Calculated properties

Within PBEsol+DMFT at 600 K with U = 5.1 eV and a fixed double counting, paramagnetic, Ti3Na4O6 in R-3m (u: 5.1, double counting: fixed, kelvin: 600) is found to have a DMFT gap in the paramagnetic phase of 0.0 eV, a mass enhancement m*/m from DFT+DMFT of 1.8, a linear specific-heat coefficient γ (DMFT, per f.u.) of 33.4 mJ/(mol K²), a largest persistent on-site moment along one axis in the paramagnetic DMFT solution of 0.4 Bohr magnetons and a largest DMFT instantaneous local moment m_inst along the spin quantisation axis of 1.40 Bohr magnetons.
TiPa2O6 in C2/c was studied in r2SCAN, where its net spin moment equals 0.22 μ_B/atom.